First-principles data

Task: estimate the r²SCAN+rVV10 result for Mn on Al's site in AlSb in F-43m.
Answer: Bader charge of the Mn atom (defect charge 0) 0.76 e and Bader charge of the Mn atom (defect charge -1) 0.77 e

Task: estimate the r²SCAN+rVV10 result for interstitial Mn in 2H-WSe2 in P63/mmc.
Answer: Bader charge of the Mn atom (defect charge +2) 1.21 e, Bader charge of the Mn atom (defect charge +1) 1.05 e, Bader charge of the Mn atom (defect charge 0) 0.75 e and Bader charge of the Mn atom (defect charge -1) 0.69 e